[LDA] Cd5SeS2Te2 [Cm, no. 8] (remark: doubtful: it includes the strain energy of another functional's geometry): Cd5S3Te2–Cd5Se3Te2 mixing energy (Imm2 endmembers as reference) = 1.744 meV per atom